{"formula": "HfSnPtSe5S", "sg": "P1", "xc": "HSE06", "remark": "doubtful: it includes the strain energy of another functional's geometry", "energy of mixing ΔE_mix (reference states: HfSnPtS6 and HfSnPtSe6, both in space group P312) [meV/atom]": -2.911}
{"formula": "HfSnPtSe3S3", "sg": "P1", "xc": "rVV10", "remark": "doubtful: the cell and its end members may not have kept one structure", "energy of mixing ΔE_mix (reference states: HfSnPtS6 and HfSnPtSe6, both in space group P312) [meV/atom]": -4.025}
{"formula": "HfSnPtSeS5", "sg": "P1", "xc": "vdW-DF-cx", "remark": "doubtful: it includes the strain energy of another functional's geometry", "energy of mixing ΔE_mix (reference states: HfSnPtS6 and HfSnPtSe6, both in space group P312) [meV/atom]": -3.451}